At the DFT (PBEsol) level, the band of the bend of OH bonded to two Hf (the lower in wavenumber of 2 such; one mode per cell) at the reacting site before the step O-H* + AlMe3 → O-AlMe2* + CH4 on hydroxylated m-HfO2(-111) with 2.3 terminal and 2.3 bridging OH groups per nm² (1.3 nm² per periodic cell) (remark: such values missed their lab check in r2SCAN+rVV10) shows an ω_harm of 1022 cm⁻¹.
According to rev-vdW-DF2, the band of the umbrella of CH3 bonded to Si (3 modes per cell) at the reacting site before the step O-SiMe3* + AlMe3 → O-AlMe2* + SiMe4 (earlier: SiMe3(NMe2) binds at O-H and loses NMe2 as HNMe2) on α-cristobalite SiO2(101) surface with 4.9 single silanol groups per nm² (1.6 nm² per periodic cell) (remark: such values missed their lab check in r2SCAN+rVV10) has an intensity-weighted harmonic frequency ΣI_iω_i/ΣI_i of 1243 cm⁻¹.
At the r²SCAN+rVV10 level, a gain peak (mostly the O-H stretch of OH bonded to Si) in the infrared difference spectrum (after less before, reacting groups only, field normal to the surface, 20 cm-1 line width) of the step H2O(g) → OH* + H* (at the two atoms of one dimer (bare Si and bare Ge)) on H/Si(001)-(2×1) (fully covered apart from the reacting sites) (2.4 nm² per periodic cell) (remark: the product may have lower forms) shows an ω_harm of 3813 cm⁻¹.
According to RPBE at r²SCAN's lattice, the Al_La–N_O complex in A-La2O3 (charge -1, at a 4-fold site of O, C1 but nearly Cs symmetry, local vibrational mode: the 2nd highest of 4, mainly a stretch of O-Al) (remark: its lab check passed, but had no case like this) has a harmonic vibrational wavenumber of 612 cm⁻¹.
According to r²SCAN+rVV10, a gain peak (mostly the scissor of CH2 bonded to two Mo and O) in the infrared difference spectrum (after less before, reacting groups only, field normal to the surface, 20 cm-1 line width) of the step OMe* → H2C=O* + H* (earlier: OMe is adsorbed alone) on clean (110) surface of molybdenum (1.1 nm² per periodic cell) (remark: such values missed their lab check in r2SCAN+rVV10; the product may have lower forms) has an ω_harm of 1409 cm⁻¹.
At the HSE06 at r²SCAN's lattice level, the B_Ga–Mg_Ga complex in wurtzite GaN (charge 0, C1 symmetry, local vibrational mode: the 3rd highest of 9, mostly of atoms other than the defect's B) shows a harmonic vibrational wavenumber of 814 cm⁻¹.
At the DFT (PBEsol) level, C on Ge's site next to Si on Ge's site in diamond-cubic Ge [Fd-3m] (at the measured lattice, charge 0, C3v symmetry, local vibrational mode: the 2nd highest of 4, 2-fold degenerate) shows a vibrational wavenumber in the harmonic approximation using a cell with 64 sites and a single k point of 504 cm⁻¹.
According to DFT (PBEsol), the band of the symmetric Ru-Mo stretch of Mo bonded to three Cl and four Ru (mixed with the motion of the slab's own bonds; Mo-Cl stretch of Cl bonded to Mo and Ru; one mode per cell) at the reacting site after the step MoCl4* → MoCl3* + Cl* (earlier: MoCl5 dissociates at its bond to Cl) on clean (0001) surface of ruthenium (1.0 nm² per periodic cell) (remark: such values missed their lab check in r2SCAN+rVV10; the product may have lower forms) has an ω_harm of 310 cm⁻¹.